Simulation summary

According to r2SCAN, a tetragonal Fe4 Lu1 P2(211) slab (P4_2/mnm) has a work function of 4.2 eV.

At the r2SCAN level, the (121) surface of Pt2In3Al2 (Immm) shows a work function of 4.2 eV.